Simulation summary

Lu1 Mo1 O4 [C2/c, No. 15]
functional: r2SCAN
r2SCAN BTE mean free path Λ_50 at 50% thermal conductivity accumulation at 300 K: 34.1 nm
fractional four-phonon contribution to the inverse lifetime of heat-carrying phonons at 300 K from Boltzmann transport theory at the r2SCAN level: 3.8 %